Computed values

DFT (r2SCAN) predicts that SrMg₈Al₄ [#139] has an imaginary dielectric function ε2 (interband only) at 0.5 eV of 111, an imaginary dielectric function ε2 (interband only) at 0.75 eV of 83, an imaginary dielectric function ε2 (interband only) at 1 eV of 63, an imaginary dielectric function ε2 (interband only) at 1.25 eV of 49, an imaginary dielectric function ε2 (interband only) at 1.5 eV of 37 and an imaginary dielectric function ε2 (interband only) at 2 eV of 21. DFT (r2SCAN) predicts that Ca2AgZn [P21/m] has an imaginary dielectric function ε2 (interband only) at 3 eV of 3.2 and an imaginary dielectric function ε2 (interband only) at 5 eV of 2.3. DFT (r2SCAN) predicts that FeNiAs [#129] has an imaginary dielectric function ε2 (interband only) at 3 eV of 15 and an imaginary dielectric function ε2 (interband only) at 5 eV of 7.8. DFT (r2SCAN) gives MgRu₂As₂ [#139] an imaginary dielectric function ε2 (interband only) at 0.5 eV of 21, an imaginary dielectric function ε2 (interband only) at 0.75 eV of 15, an imaginary dielectric function ε2 (interband only) at 1 eV of 16, an imaginary dielectric function ε2 (interband only) at 1.25 eV of 14, an imaginary dielectric function ε2 (interband only) at 1.5 eV of 13 and an imaginary dielectric function ε2 (interband only) at 2 eV of 12. DFT (r2SCAN) predicts that CeNiAl [#189] has an imaginary dielectric function ε2 (interband only) at 3 eV of 18 and an imaginary dielectric function ε2 (interband only) at 5 eV of 7.3. r2SCAN+rVV10 predicts that CoSe2 [P-3m1] has an imaginary dielectric function ε2 (interband only) at 0.5 eV of 31, an imaginary dielectric function ε2 (interband only) at 0.75 eV of 26, an imaginary dielectric function ε2 (interband only) at 1 eV of 28, an imaginary dielectric function ε2 (interband only) at 1.25 eV of 24, an imaginary dielectric function ε2 (interband only) at 1.5 eV of 18 and an imaginary dielectric function ε2 (interband only) at 2 eV of 17. DFT (r2SCAN) predicts that Sr₈IrGa₂ [#12] has an imaginary dielectric function ε2 (interband only) at 3 eV of 6.9 and an imaginary dielectric function ε2 (interband only) at 5 eV of 3.1. DFT (r2SCAN) predicts that Y₄Ga₅Ge₂ [#10] has an imaginary dielectric function ε2 (interband only) at 0.5 eV of 55, an imaginary dielectric function ε2 (interband only) at 0.75 eV of 41, an imaginary dielectric function ε2 (interband only) at 1 eV of 32, an imaginary dielectric function ε2 (interband only) at 1.25 eV of 24, an imaginary dielectric function ε2 (interband only) at 1.5 eV of 18 and an imaginary dielectric function ε2 (interband only) at 2 eV of 16. r2SCAN+rVV10 gives Sc₃Te₄ [#55] an imaginary dielectric function ε2 (interband only) at 3 eV of 8.5 and an imaginary dielectric function ε2 (interband only) at 5 eV of 7.6. DFT (r2SCAN) gives Ru2VGe [P4/mmm] an imaginary dielectric function ε2 (interband only) at 0.5 eV of 7.4, an imaginary dielectric function ε2 (interband only) at 0.75 eV of 13, an imaginary dielectric function ε2 (interband only) at 1 eV of 24, an imaginary dielectric function ε2 (interband only) at 1.25 eV of 35, an imaginary dielectric function ε2 (interband only) at 1.5 eV of 31 and an imaginary dielectric function ε2 (interband only) at 2 eV of 32. DFT (r2SCAN) gives LaSnGe₂ [#123] an imaginary dielectric function ε2 (interband only) at 0.5 eV of 134, an imaginary dielectric function ε2 (interband only) at 0.75 eV of 68, an imaginary dielectric function ε2 (interband only) at 1 eV of 35, an imaginary dielectric function ε2 (interband only) at 1.25 eV of 28, an imaginary dielectric function ε2 (interband only) at 1.5 eV of 26 and an imaginary dielectric function ε2 (interband only) at 2 eV of 20. DFT (r2SCAN) gives ZrRhIn [#62] an imaginary dielectric function ε2 (interband only) at 3 eV of 16 and an imaginary dielectric function ε2 (interband only) at 5 eV of 10. DFT (r2SCAN) predicts that La₂Ir₄PdGe₃ [#115] has an imaginary dielectric function ε2 (interband only) at 3 eV of 13 and an imaginary dielectric function ε2 (interband only) at 5 eV of 8.0. DFT (r2SCAN) predicts that Ca₂La₂Rh [#123] has an imaginary dielectric function ε2 (interband only) at 0.5 eV of 52, an imaginary dielectric function ε2 (interband only) at 0.75 eV of 41, an imaginary dielectric function ε2 (interband only) at 1 eV of 27, an imaginary dielectric function ε2 (interband only) at 1.25 eV of 22, an imaginary dielectric function ε2 (interband only) at 1.5 eV of 19 and an imaginary dielectric function ε2 (interband only) at 2 eV of 14. DFT (r2SCAN) gives Y₃CBi [#221] an imaginary dielectric function ε2 (interband only) at 3 eV of 8.6 and an imaginary dielectric function ε2 (interband only) at 5 eV of 8.4. DFT (r2SCAN) predicts that ordered La₂Mg₀.₅Zn₀.₅ [#123] has an imaginary dielectric function ε2 (interband only) at 0.5 eV of 69, an imaginary dielectric function ε2 (interband only) at 0.75 eV of 49, an imaginary dielectric function ε2 (interband only) at 1 eV of 39, an imaginary dielectric function ε2 (interband only) at 1.25 eV of 31, an imaginary dielectric function ε2 (interband only) at 1.5 eV of 29 and an imaginary dielectric function ε2 (interband only) at 2 eV of 24. DFT (r2SCAN) predicts that NbVZn₄ [#216] has an imaginary dielectric function ε2 (interband only) at 0.5 eV of 50, an imaginary dielectric function ε2 (interband only) at 0.75 eV of 49, an imaginary dielectric function ε2 (interband only) at 1 eV of 32, an imaginary dielectric function ε2 (interband only) at 1.25 eV of 25, an imaginary dielectric function ε2 (interband only) at 1.5 eV of 28 and an imaginary dielectric function ε2 (interband only) at 2 eV of 27. r2SCAN+rVV10 predicts that Cs₃GaTe₄ [#44] has an imaginary dielectric function ε2 (interband only) at 0.5 eV of 4.9, an imaginary dielectric function ε2 (interband only) at 0.75 eV of 1.4, an imaginary dielectric function ε2 (interband only) at 1 eV of 0.80, an imaginary dielectric function ε2 (interband only) at 1.25 eV of 0.32, an imaginary dielectric function ε2 (interband only) at 1.5 eV of 1.4 and an imaginary dielectric function ε2 (interband only) at 2 eV of 0.71. r2SCAN+rVV10 predicts that CaLa3Y3Se8 [R-3m] has an imaginary dielectric function ε2 (interband only) at 3 eV of 0.63 and an imaginary dielectric function ε2 (interband only) at 5 eV of 7.1. DFT (r2SCAN) gives HfTa₃B₄ [#25] an imaginary dielectric function ε2 (interband only) at 3 eV of 14 and an imaginary dielectric function ε2 (interband only) at 5 eV of 12. DFT (r2SCAN) gives Sc₂WAl₃ [#194] an imaginary dielectric function ε2 (interband only) at 0.5 eV of 50, an imaginary dielectric function ε2 (interband only) at 0.75 eV of 45, an imaginary dielectric function ε2 (interband only) at 1 eV of 34, an imaginary dielectric function ε2 (interband only) at 1.25 eV of 24, an imaginary dielectric function ε2 (interband only) at 1.5 eV of 23 and an imaginary dielectric function ε2 (interband only) at 2 eV of 23. DFT (r2SCAN) gives ZrTi2W [P4/mmm] an imaginary dielectric function ε2 (interband only) at 0.5 eV of 66, an imaginary dielectric function ε2 (interband only) at 0.75 eV of 50, an imaginary dielectric function ε2 (interband only) at 1 eV of 34, an imaginary dielectric function ε2 (interband only) at 1.25 eV of 28, an imaginary dielectric function ε2 (interband only) at 1.5 eV of 29 and an imaginary dielectric function ε2 (interband only) at 2 eV of 19. DFT (r2SCAN) predicts that Ba₂Sn₃ [#64] has an imaginary dielectric function ε2 (interband only) at 0.5 eV of 44, an imaginary dielectric function ε2 (interband only) at 0.75 eV of 27, an imaginary dielectric function ε2 (interband only) at 1 eV of 18, an imaginary dielectric function ε2 (interband only) at 1.25 eV of 14, an imaginary dielectric function ε2 (interband only) at 1.5 eV of 16 and an imaginary dielectric function ε2 (interband only) at 2 eV of 17. DFT (r2SCAN) gives W₅SiB₂ [#140] an imaginary dielectric function ε2 (interband only) at 3 eV of 12 and an imaginary dielectric function ε2 (interband only) at 5 eV of 12. DFT (r2SCAN) predicts that Mg₃IrSn₃ [#194] has an imaginary dielectric function ε2 (interband only) at 3 eV of 15 and an imaginary dielectric function ε2 (interband only) at 5 eV of 6.4. DFT (r2SCAN) predicts that V₅CrMn₄ [#123] has an imaginary dielectric function ε2 (interband only) at 3 eV of 26 and an imaginary dielectric function ε2 (interband only) at 5 eV of 9.6. DFT (r2SCAN) gives La₃Ru [#63] an imaginary dielectric function ε2 (interband only) at 3 eV of 15 and an imaginary dielectric function ε2 (interband only) at 5 eV of 4.8. DFT (r2SCAN) gives LiCaSnN [#107] an imaginary dielectric function ε2 (interband only) at 0.5 eV of 17, an imaginary dielectric function ε2 (interband only) at 0.75 eV of 14, an imaginary dielectric function ε2 (interband only) at 1 eV of 11, an imaginary dielectric function ε2 (interband only) at 1.25 eV of 5.2, an imaginary dielectric function ε2 (interband only) at 1.5 eV of 3.2 and an imaginary dielectric function ε2 (interband only) at 2 eV of 2.5. DFT (r2SCAN) gives SrPd₄Zn₆ [#187] an imaginary dielectric function ε2 (interband only) at 0.5 eV of 82, an imaginary dielectric function ε2 (interband only) at 0.75 eV of 63, an imaginary dielectric function ε2 (interband only) at 1 eV of 52, an imaginary dielectric function ε2 (interband only) at 1.25 eV of 27, an imaginary dielectric function ε2 (interband only) at 1.5 eV of 16 and an imaginary dielectric function ε2 (interband only) at 2 eV of 6.1. DFT (r2SCAN) predicts that Sr2Au2Ga3 [C2/m] has an imaginary dielectric function ε2 (interband only) at 3 eV of 7.9 and an imaginary dielectric function ε2 (interband only) at 5 eV of 5.4. DFT (r2SCAN) predicts that Hf₃Pd₂PtAl₃ [#174] has an imaginary dielectric function ε2 (interband only) at 0.5 eV of 34, an imaginary dielectric function ε2 (interband only) at 0.75 eV of 32, an imaginary dielectric function ε2 (interband only) at 1 eV of 30, an imaginary dielectric function ε2 (interband only) at 1.25 eV of 30, an imaginary dielectric function ε2 (interband only) at 1.5 eV of 30 and an imaginary dielectric function ε2 (interband only) at 2 eV of 25. DFT (r2SCAN) predicts that CeRhAsN [P4/nmm] has an imaginary dielectric function ε2 (interband only) at 3 eV of 12 and an imaginary dielectric function ε2 (interband only) at 5 eV of 5.7.